Simulation summary

- Ba4SbCl5 [Immm]: GW (G0W0 from r2SCAN) theoretical energy gap 2.7 eV
- uzonite (tetraarsenic pentasulfide): MS0 theoretical energy gap 2.0 eV
- Sb2Te3 [Pnma]: HSE06+D3(BJ) theoretical energy gap 0.8 eV; vs expt.: Sb2Te3 (R-3m): band gap 0.3 eV (300 K)
- Sr2Ca4TeSe2S3 [C2]: mTASK theoretical energy gap 3.8 eV
- IrRhPt10 [I4/mmm]: HSEsol theoretical energy gap 0.0 eV
- MoGeO2 [C2/m], -2% biaxial strain parallel to (010): HSE06 theoretical energy gap 0.0 eV
- Ca2ZnO3 [Immm]: HSE06 theoretical energy gap 2.7 eV
- PrNiB2 [Amm2]: HSE06 (remark: not the ground state) theoretical energy gap 0.0 eV
- BaTiO3 [Amm2]: WC theoretical energy gap 2.0 eV; vs expt.: BaTiO3 (tetragonal, P4mm): band gap 3.3 eV
- WHfSi2 [Imm2]: HISS theoretical energy gap 0.0 eV
- ordered Sc0.5Al0.5N [P4mm]: M06-SX theoretical energy gap 1.7 eV
- AgCr4NiSe8 [F-43m]: PBEsol (remark: doubtful) theoretical energy gap 0.0 eV